Calculated properties

1. platinum dialuminide in #225, Ta impurity, Δμ_i ≤ 0 and vacancy E_f ≥ 0 as the only bounds on the rich limits, no limits from other compounds: RPBE on r2SCAN geometries (remark: the same calculation in r2SCAN missed its lab check) Q (V_Al mechanism, equilibrium, Pt-rich, from the most stable site) 2.01 eV, activation energy for Al-vacancy-mediated diffusion at equilibrium under Al-rich conditions, referenced to the most stable site 3.33 eV
2. cubic diamond (carbon), beryllium on a lattice site, charge 0, spin 1, about Cs symmetry, nucleus: C with 3 C at 1.49 to 1.52 Å and 1 Be at 1.64 Å, 2.74 Å from the atom with the most spin: PBEsol on HSE06 geometries carbon-13 contact hyperfine coupling 10.8 MHz, anisotropic ¹³C HFC A_aniso (A∥ = A_iso + 2A_aniso) 7.71 MHz, spin-up minus spin-down electron count in the atom's Voronoi cell 0.129 electrons
3. a-SiO2 (4.1 OH/nm²), etch step (*O)2SiCl2 + HCl(g) + H2O(g) → (*O)SiCl3 + *OH + H2O(g) (HCl breaking the Si-O back bond, with H2O as the proton's relay; once the site has reacted with 1 HCl), at the Si atom initially bonded to two O (1.60, 1.61 Å) and two Cl (2.02, 2.04 Å), 1.61 Å bond cleaved, 1.45 nm² surface cell: HSE06-D3(BJ)//r2SCAN+rVV10 (remark: not checked against measurements; a proton is already shared or passed in the adsorbed state; one patch of a glass that a learned potential made; one site of one small amorphous model; the surface is metastable, as it has a lower form) coadsorption energy E_coads of both reactant molecules (negative = bound) -1.20 eV
4. ordered In0.5Al0.5P in #115, germanium on the indium site: r2SCAN with HSE06 band edges (remark: a further charge may be stable; this method missed its lab check) most positive stable charge state 1 e, lowest stable charge state q 0.00 e
5. Sn adatom on bare ZrN(100): r2SCAN+rVV10 (remark: this method missed its lab check on barriers; the program warned about an electronic state) hopping diffusion barrier E_hop along the lowest-barrier direction 1.468 eV
6. ordered Ga0.75Al0.25P in #215, platinum on the aluminum site, atomically ordered alloy: DD-RSH-CAM (remark: spin-orbit coupling matters here, and is left out; less sure for a partly filled d or f shell; a lower state may be missing) (-2/-1) thermodynamic transition level above the valence band edge 1.75 eV, (-2/-1) thermodynamic transition level below the conduction band edge 0.62 eV
7. monoclinic ZrO2 in P21/c, Pd on Zr's site, charge +2, spin 1, about C1 symmetry, nucleus: Pd with 6 O at 1.94 to 2.10 Å, part of the defect, 1.99 Å from the atom with the most spin: PBEsol on HSE06 geometries (remark: transition-metal guests' couplings missed their lab check; a lower, rearranged state exists; the orbital term is left out, and may be large) anisotropic hyperfine parameter b for ¹⁰⁵Pd (A∥ = a + 2b) 5.56 MHz
8. tetragonal hafnium(IV) oxide, cobalt interstitial defect: r2SCAN with HSE06 band edges (remark: a lower state may be missing; such peaks were too low in GaN) vertical emission energy for radiative electron capture by the +2 state 2.18 eV
9. gaseous RhCp(C2H4), name: (cyclopentadienyl)(ethylene)rhodium: binary-encounter-Bethe (BEB) theory on G0W0 levels//ωB97X-D3(BJ) (remark: not checked against measurements) total electron impact ionisation cross-section at 8 eV 0.284 Å², total electron impact ionisation cross-section at 10 eV 1.48 Å², total electron impact ionisation cross-section at 12 eV 3.25 Å², total electron impact ionisation cross-section at 15 eV 6.34 Å², total electron impact ionisation cross-section at 20 eV 11.8 Å², total electron impact ionisation cross-section at 30 eV 19.3 Å²
10. 4H-SiC in P63mc, Si on C's site next to vanadium (V, which isn't a vacancy) on Si's site, in its lowest form at each charge: r2SCAN (remark: not checked against measurements) minimum eigenvalue of the elastic dipole tensor P(q = +1), electron chemical potential at the VBM (positive for a defect that expands the host) 7.4 eV, intermediate principal value of the elastic dipole tensor (positive = expansive) for charge state +1, Fermi level at the VBM 28.8 eV, P_max(q = +1, E_F = E_VBM), largest eigenvalue of the elastic dipole tensor (positive = expansion) 28.8 eV
11. amorphous In-Ga oxide (In:Ga = 1:2), O atom (bonded to 1 In and 2 Ga at 1.77 to 2.10 Å), defect-free, quenched sample 5: r2SCAN with semicore states (remark: such values missed their lab check; a learned potential made the glass) ¹⁷O C_Q 4.26 MHz
12. a single C adatom on monolayer 1T-ZrS2: PBEsol (remark: not checked against measurements; the adatom is metastable, as it's lower once it enters or rearranges the surface) energy of adsorption from the free atom (negative for stable adsorption) -4.859 eV
13. amorphous InZnO_x (In/Zn = 1/5), O atom (neighbours Zn at 1.86 Å (which has 3 O), Zn at 1.95 Å (4 O), Zn at 2.14 Å (4 O), In at 2.17 Å (5 O); 2.46 Å from the defect) at an O vacancy (charge +2; the missing O was bonded to 1 In and 3 Zn; nearest metals Zn at 2.0 Å, Zn at 2.2 Å, Zn at 2.5 Å, In at 2.6 Å and In at 3.3 Å): r2SCAN with a full core hole (remark: such values missed their lab check; a learned potential made the glass) chemical shift of the O K absorption edge onset vs. the same atom with the defect absent -0.57 eV, O K-edge NEXAFS centroid shift referenced to the same atom without the defect -0.19 eV
14. fluorine-on-oxygen substitutional defect in amorphous indium-gallium-zinc oxide (In:Ga:Zn molar ratio of 10:1:1): DD-PBE0 (remark: a learned potential made the glass; not checked against measurements; a lower hop is often missed; one hop doesn't show how mobile it is; the sites that gave a value needn't be typical) site-to-site σ of the lowest single-hop barrier, F moving in charge state +1 0.48 eV
15. argutite (germanium(IV) oxide), defect pair of fluorine on the oxygen site and nitrogen on the oxygen site, +1 charge state, S = 1/2, near-C2v symmetry: HSE06 combined contribution of all fluorine atoms to the net spin magnetisation 0.00 electrons, combined contribution of all germanium atoms to the net spin magnetisation -0.02 electrons, combined contribution of all nitrogen atoms to the net spin magnetisation 0.90 electrons, combined contribution of all oxygen atoms to the net spin magnetisation 0.13 electrons
16. glassy InGaZnO4, reaction In-O + H2 → In-H + H-O of one molecule with one In-O bond, one site picked for a low TS, d(In–O) = 2.09 Å, CN(attacked In) = 5 O, CN(leaving O) = 1 Zn + 2 In, angles to the bond at O = 93°, 132°: r2SCAN on r2SCAN+rVV10 geometries (remark: not checked against measurements; a learned potential made the glass; other bonds change too; the search is unsure in glasses with a metal; includes a lasting rearrangement of the glass) E(pre-reaction complex) − E(empty glass) − E(free molecule) 0.47 eV